Simulation summary

- C<sub>18</sub>H<sub>18</sub>Cl<sub>2</sub>N<sub>2</sub>O<sub>2</sub> in P-1, -3% biaxial strain in the (010) plane, other dimensions held: HSE06+D3(BJ) electron band mass 2.50 m₀